DFT results

## bond scission of adsorbed CF3CO that gives CCF3* and O* on iridium (111)
rev-vdW-DF2 results
O-C distance in the transition state (breaking bond): 1.84 Å
magnitude of the transition state's imaginary frequency (rigid slab): 504 cm-1
net Bader charge on the adsorbate in the transition state: -0.90 e
zero-point correction to the forward barrier: -0.07 eV

## the reaction CO2* → CO* + O* on Ru(0001) precovered with 5.9 CO per nm², 1.02 nm² cell
rev-vdW-DF2 results
O-C distance in the transition state (breaking bond): 1.71 Å
magnitude of the transition state's imaginary frequency (rigid slab): 435 cm-1
net Bader charge on the adsorbate in the transition state: -0.85 e
zero-point correction to the forward barrier: -0.04 eV

## *CO2 → *CO + *O on the N/Ti-terminated TiN(100) facet
rev-vdW-DF2 results
O-C distance in the transition state (breaking bond): 1.69 Å
magnitude of the transition state's imaginary frequency (rigid slab): 274 cm-1
net Bader charge on the adsorbate in the transition state: -1.07 e
zero-point correction to the forward barrier: -0.10 eV

## the reaction cyclo[C(CCHO)CCHCHCH]* → cyclo[C(CCH)CCHCHCH]* + O* on Rh(211)
rev-vdW-DF2 results
O-C distance in the transition state (breaking bond): 2.05 Å
magnitude of the transition state's imaginary frequency (rigid slab): 426 cm-1
net Bader charge on the adsorbate in the transition state: -1.10 e
zero-point correction to the forward barrier: -0.05 eV